| crystal | space group | case | method | remark | result |
|---|---|---|---|---|---|
| Ga4AlAs5 | Cm | (010) surface, 8.2 Å film | HSE06@PBE | - | electron affinity 3.73 eV |
| monoclinic Bi4Se3SCl4 | Pm | - | LDA | doubtful: it includes the strain energy of another functional's geometry | formation enthalpy -0.74 eV per atom |
| NaHS | - | thin (100)-oriented layer, ~11 Å thick, indexed on the ordered crystal's axes, outermost Na replaced by Li | HSE06@PBE | - | ionisation energy 6.50 eV |
| trigonal Sn2Pb3GeP6 | P31m | - | PBE+D3(BJ) | - | volume per atom 29.0 Å³ per atom |
| FeCoNi | I4mm | (110) surface, 3.5 Å film | PBEsol | - | magnetic moment per atom 1.76 μ_B/atom |
| MgAl2 | P-3m1 | (0001) surface, 21.5 Å film | PBEsol | - | workfunction 4.08 eV |
| stibnite Sb2S3 | - | ultrathin sheet, 1L | PET-OMAD-S+D3(BJ) (machine-learned potential) | - | cleavage energy 0.83 J/m² |
| monoclinic VMgF5 | C2/c | - | HSE06 | - | calculated energy gap 3.27 eV |